First-principles data

Compound & Space group & Case & Theory & Remark & Result \\
\hline
β-ZrF4(100) with one added ZrF4 unit & - & reaction Zr* + 4 F* + 3 iPrOH(g) → ZrF(OiPr)3(g) + 3 HF(g) at the added Zr atom (originally bonded to 6 F), surface unit cell of 1.54 nm² & r²SCAN+rVV10 & this method missed its lab check on which materials etch & ΔE_rxn per atom removed (overall reaction) 3.30 eV \\
freestanding (101)-oriented tetragonal HfO2 (P42/nmc) thin film with a thickness of 6 cation layers & - & indexed on a 3.6 × 3.6 × 5.2 Å cell, with 2 H2O taken up on each face, doped with 1 Si for Hf per 45 Å² cell, dopants in the middle layers & r²SCAN+rVV10 & not checked against measurements & Si solution energy E_sol (α-cristobalite as source, monoclinic HfO2 as by-product) 0.844 eV per Si \\
C2(ads) on (Al,Co)-terminated CoAl(110) with AlCl(ads) already present at 6.6 nm⁻² & - & 0.91 nm² surface supercell & r²SCAN+rVV10//rev-vdW-DF2 & the same calculation in rev-vdW-DF2 missed its lab check on clean surfaces; the slab's lower magnetic state isn't used & formation energy relative to CH4(g) and H2(g) 3.84 eV \\
amorphous In-Ga-Zn oxide (In:Ga:Zn = 1:4:1) & - & O atom (bonded to 2 Ga and 1 Zn; to 1 In, 2 Ga and 1 Zn without the defect; 1.88 Å from the defect) at interstitial H (charge +1; as a hydroxyl; nearest metals Ga at 2.4 Å, Ga at 2.4 Å, Ga at 2.8 Å, Zn at 2.9 Å and Ga at 3.0 Å) & r2SCAN meta-GGA & not checked against measurements; a learned potential made the glass; without the cell's charged background, about 0.2 eV higher per unit of positive charge; with the core hole its sign may differ & initial-state O 1s core-level binding energy shift relative to the O average in the defect-free film 0.33 eV; O 1s BE shift (initial state only, same atom, defective minus pristine) 0.04 eV \\
bare C54-phase TiSi2(001) & - & surface Si atom (bonded to Si and 4 Ti, and to W of the adsorbate; 0.1 Å below the adsorbate-free surface's top heavy atom; one of 2 alike) beside intact adsorbed WCl5, coverage 0.64 × 10¹⁴ cm⁻² & r²SCAN ΔSCF on r²SCAN+rVV10 geometries & its lab check passed, but had no case like this; the thin slab distorts; the surface is metastable, as it has a lower form; at best metastable, as a reacted form is lower & Si 2p3/2 BE (vs. E_F, one-point calibration to experiment) 99.16 eV; Si 2p3/2 BE shift from the substrate signal 0.18 eV; Si 2p3/2 BE shift from the substrate line (initial-state part only) 0.15 eV; final-state component of the Si 2p3/2 CLS (referenced to the substrate line) 0.03 eV \\
adsorbate-free InAs(110) & - & band of the Hf-Cl stretch of Cl bonded to Hf (the lower in wavenumber of 2 such; one mode per cell) at the reacting site after the step HfCl4 → HfCl3* + Cl*, 1.6 nm² supercell & DFT (PBEsol) & not checked against measurements; the product may have lower forms & infrared band strength per cell for out-of-plane polarisation 0.0 km/mol \\
substitutional N on the O site in amorphous Ga-Zn-O (Ga:Zn = 5:1) & - & - & HISS & a learned potential made the glass; not checked against measurements, and a related check on crystals missed; a single hole may be bound too weakly & σ of ε(+1/0) over sites 0.51 eV; σ of ε(0/-1) over sites 0.26 eV; site-to-site standard deviation of the charge transition level ε(+1/0) relative to the VBM 0.50 eV; site-to-site standard deviation of the charge transition level ε(0/-1) relative to the VBM 0.31 eV \\
parallel bilayer of H-WTe2 on GaS midway between AbbA BcB and AbbA CaC stacking & - & site order bottom to top, uppercase = anion, coherently strained layers & DFT-LDA & not checked against measurements & energy relative to AbbA BcB stacking 7.33 meV per unit cell; vertical distance between the nearest atomic planes of adjacent layers 3.351 Å; ΔV (top vacuum − bottom vacuum) 16.9 mV \\
amorphous InZnO_x (In/Zn = 1/2) & - & Zn atom (with a share of the trapped electrons; neighbours O at 1.93, 1.99 and 2.15 Å; nearest metal Zn at 2.36 Å; 2.96 Å from the defect) at interstitial H (charge -1; as a hydroxyl; nearest metals Zn at 2.2 Å, Zn at 2.5 Å, Zn at 2.6 Å, In at 2.8 Å and In at 2.9 Å) & LAK ΔSCF on r²SCAN geometries & not checked against measurements; a learned potential made the glass; it may ionize in a larger cell; metals trap two of the electrons, and in HSE06 such forms are almost never as stable as charge +1; without the cell's charged background, about 0.2 eV higher per unit of positive charge & Zn 2p binding energy relative to the average for zinc in the defect-free film -0.89 eV \\
4H-silicon carbide & - & carbon vacancy adjacent to a substitutional phosphorus impurity at the silicon site, carbon and silicon sites both quasi-cubic, net magnetic moments of 0 and 1 μB for charge states +1 and 0 respectively, charge state +1 in a metastable configuration & HISS + one-dimensional multiphonon theory with HSE06 coupling & the carrier changes its orbital on the way; from an extrapolated curve; other routes probably dominate; such values missed their lab check badly, and real capture can be far faster & electron-capture cross section of the +1 charge state at 300 K, direct multiphonon process 1.4e-17 cm² \\
zinc-blende boron arsenide & - & hydrogen at an interstitial site adjacent to a substitutional silicon impurity at the arsenic site, charge 0, Cs symmetry, local vibrational mode: the 7th highest of 9, in a phonon gap & r2SCAN meta-GGA & its lab check passed, but had no case like this & harmonic wavenumber ν̃ 425 1/cm; harmonic vibrational frequency of the deuterated defect (H → D) 399 1/cm; harmonic LVM frequency ω with ³⁰Si instead of ²⁸Si as the defect Si atom 425 1/cm; mode frequency in the harmonic approximation with boron-10 substituted for one boron-11 atom 1.22 Å from the defect's hydrogen 437 1/cm \\
surface reaction Mo(CO)5* → Mo(CO)4* + CO* on tetragonal MoSi2(110) (Mo/Si termination) & - & - & RPBE//rev-vdW-DF2 & a pose with a barely broken bond is lower; the barrier may be far too high, as the path may not begin at the reactant's lowest pose; no saddle, as the path falls straight to the products & ΔE_max of the proposed path vs. adsorbed reactant 0.07 eV \\
β-Ga2O3 & C2/m & Mg on Ga's site next to a vacancy of Ga, on the Ga site with 4 O neighbours at a mean 1.84 Å and the Ga site with 6 O neighbours at a mean 2.00 Å, net spin 2 μB at charge -2 and 1 μB at charge -3, in a metastable form at charge -2 & HISS & the pair isn't bound at some charges; an unsure charge correction; the host also self-traps holes; its two charges lie on unlike sites; from an extrapolated curve; such barriers missed their lab check, and real ones can be far lower & classical barrier for hole capture at charge state -3 (configuration-coordinate diagram) 0.23 eV \\
amorphous HfOF2 & - & reaction Hf(C2H5)3* + F* + Zn(C2H5)2(g) → Hf(C2H5)4* + ZnF(C2H5)(g) at a top Hf atom (originally bonded to 6 F), surface unit cell of 1.39 nm² & HSE06-D3(BJ)//r²SCAN+rVV10 & not checked against measurements; one site of one small amorphous model & reaction energy of the ligand's uptake 1.73 eV \\
the aqueous equilibrium [La(HO2)2(H2O)5]⁺ ⇌ [La(HO2)2(OH)(H2O)3] + H2O + H⁺ & - & ligand, in any protonation state: peroxide & ωB97M-V/SMD//B3LYP-D4 with no outer waters and a literature proton hydration energy & this method missed its lab check; the method's mean absolute error on like measurements is 4.1 log units & ionisation constant pKa at 25 °C 13.0; ΔG°_rxn(25 °C) 74.4 kJ/mol \\
amorphous In-Ga-Zn oxide (In:Ga:Zn = 1:3:6) & - & O atom (bonded to 2 Ga and 1 Zn; to 2 Ga and 2 Zn without the defect; 3.09 Å from the defect) at interstitial H (charge -1; as H on metal; nearest metals Zn at 1.6 Å, Zn at 1.8 Å, Ga at 2.5 Å, Zn at 3.1 Å and Zn at 3.3 Å) & r2SCAN meta-GGA & not checked against measurements; a learned potential made the glass; usually not the lowest form at this charge; without the cell's charged background, about 0.2 eV higher per unit of positive charge; with the core hole its sign may differ & initial-state O 1s core-level binding energy shift relative to the O average in the defect-free film -0.09 eV; O 1s BE shift (initial state only, same atom, defective minus pristine) -0.12 eV \\